Calculated properties

Calculations on Zr6PtGa (P4/mmm) with r²SCAN yield an average volume per atom of 20.3 Å³/atom.